Simulation summary

DFT-r2SCAN run on F_i at the (11-21) twin boundary in WC-type TaN, solute coverage of one atom per 0.66 nm² (remark: not checked against measurements) finished: E_seg,min (bulk interstitial reference in TaN, negative = bound) = -1.11 eV